With LAK on r2SCAN geometries, we obtain for an O atom (bonded to 1 In, 1 Ga and 1 Zn; 2.72 Å from the defect) at an O vacancy holding two H (charge 0; as two H on metals; the missing O was bonded to 1 In, 1 Ga and 1 Zn; nearest metals Ga at 2.2 Å, Zn at 2.2 Å, In at 2.3 Å, Zn at 3.3 Å and Zn at 3.5 Å) in a-In–Ga–Zn–O with cation ratio In:Ga:Zn = 1:3:6 (remark: such values missed their lab check; a learned potential made the glass) a ¹⁷O quadrupolar coupling constant C_Q of 3.78 MHz.

Calculations on gaseous AlS⁺ (triplet, cation of: aluminium monosulfide) with r2SCAN-D4//ωB97X-D3(BJ) (remark: the singlet is spin-contaminated, so the true gap is probably about twice this) yield a ΔE(triplet → singlet) excluding zero-point energy of 0.10 eV.